Crystal & Symmetry & System & Method & Remark & A$_{iso}$(⁸⁹Y) [MHz] & Anisotropic ⁸⁹Y hyperfine parameter b (A∥ = a + 2b) [MHz] \\
\hline
cubic Y2O3 & Ia-3 & Fe on Y's site, charge 0, spin 5/2, on the Y site with 6 O at a mean 2.28 Å, about S6 symmetry, nucleus: Y with 6 O at 2.24 to 2.34 Å, 3.97 Å from the atom with the most spin, mean of 6 alike & PBEsol on HSE06 geometries & hardly checked against measurements for such a metal; the isotropic part lacks core polarization & -0.74 & -0.14 \\
alpha-Al$_2$O$_3$ & R-3c & Y replacing Al neighboring C replacing O (YAl–CO), charge 0, spin 1, about C1 symmetry, nucleus: Y with 5 O at 2.06 to 2.33 Å and 1 C at 2.35 Å, part of the defect, 2.35 Å from the atom with the most spin & DFT-HSE06 & the isotropic part lacks core polarization & -31.7 & -4.94 \\
monoclinic HfO2 & P21/c & N on O's site next to Y on Hf's site, charge +3, spin 1/2, on the O site with 3 Hf at a mean 2.08 Å, about C1 symmetry, nucleus: Y with 6 O at 2.11 to 2.30 Å and 1 N at 2.95 Å, part of the defect, 2.95 Å from the atom with the most spin & r2SCAN on HSE06 geometries & the isotropic part lacks core polarization & 0.98 & -0.12 \\
wurtzite AlN & P63mc & Y on Al's site next to interstitial N, charge +2, spin 1/2, about C1 symmetry, nucleus: Y with 6 N at 2.11 to 3.10 Å, part of the defect, 2.35 Å from the atom with the most spin & DFT-HSE06 & the isotropic part lacks core polarization & 3.63 & -0.61 \\
ZrHfO$_4$ & Pc & Y replacing Hf neighboring Al replacing Hf (YHf–AlHf), polar orthorhombic phase, Hf and Zr in alternate (001) planes, charge -1, spin 1/2, about C1 symmetry, nucleus: Y with 7 O at 2.14 to 2.56 Å, part of the defect, 2.56 Å from the atom with the most spin & DD-PBE0 on HSE06 geometries & this charge is never the stable one; the isotropic part lacks core polarization & -0.07 & -0.95 \\
zircon-type ZrSiO$_4$ & - & Y replacing Zr neighboring Y replacing Zr (YZr–YZr), charge -1, spin 1/2, about Cs symmetry, nucleus: Y with 8 O at 2.22 to 2.47 Å, part of the defect, 2.47 Å from the atom with the most spin & r2SCAN on HSE06 geometries & the isotropic part lacks core polarization & 2.76 & 0.14 \\
hexagonal GeO$_2$ & - & Y replacing Ge neighboring P replacing Ge (YGe–PGe), charge +1, spin 1/2, about C1 symmetry, nucleus: Y with 6 O at 2.04 to 3.00 Å, part of the defect, 2.48 Å from the atom with the most spin & r2SCAN on HSE06 geometries & a lower, rearranged state exists; the isotropic part lacks core polarization & 5.58 & 0.12 \\